First-principles data

[HSE06] rhombohedral Al2Ga2BAs5 in R3m, No. 160, neutral point defect B_Ga (site 1 of 2), 40 atoms per supercell: calculated widest band gap in the vicinity of the Fermi level = 0.896 eV, calculated gap between the highest occupied and lowest unoccupied levels = 0.896 eV
[r2SCAN] monoclinic MnCaCl6 in C2, No. 5: net magnetization = 0.38 μ_B/atom
[r2SCAN] cubic Ni2Mg in Fd-3m, No. 227, point defect Mn_Ni, sublattice concentration 1/16: density of states within about 0.4 eV of the Fermi energy = 0.814 states/eV per atom, spin polarisation of the electronic states near the Fermi level = -3.05 %, max. atomic spin moment ms = 3.526 μ_B
[TASK] orthorhombic TlO4Cl(001) surface in Pnma, No. 62, slab thickness = 7.5 Å: ionization potential = 7.81 eV
[HISS] tetragonal NaFrH2(100) surface in P4/nmm, No. 129, slab thickness = 13.5 Å: ionization potential = 4.50 eV
[BEEF-vdW] monoclinic Sn4AgAuNiCo in Cm, No. 8: volume = 20.7 A^3/atom
[PET-OMat-S (machine-learned potential)] monoclinic MoSc5N6 in C2/m, No. 12: Voigt–Reuss–Hill shear modulus = 159.4 GPa, Young's modulus (Voigt–Reuss–Hill average) = 381.7 GPa, νH = 0.198, longitudinal wave velocity of the polycrystalline aggregate = 9.150 km s⁻¹, transverse elastic wave velocity in the polycrystal = 5.617 km s⁻¹, elastic Debye temperature θD = 827.7 K
[TASK] trigonal BiMgRbCl6 in P312, No. 149, neutral point defect Cl_i, 27 atoms per supercell: M_tot per cell = 1 μ_B, max. atomic spin moment ms = 0.377 μ_B
[r2SCAN] Mg4Pd5Bi in P4/mmm, (101) surface, 9.5 Å film: density of states within about 0.2 eV of the Fermi energy = 0.437 states/eV per atom
[HISS] tetragonal MoCrB in P4/nbm, No. 125: calculated bandgap = 0.00 eV
[HSE03] orthorhombic Cu2Ni3Co in Pmn2_1, No. 31: net magnetization = 0.72 μ_B/atom
[WC] HgMgTe2 in R3m, (11-20) surface, 6.9 Å film (remark: doubtful: it includes the strain energy of another functional's geometry): γ_surf = 0.32 J/m^2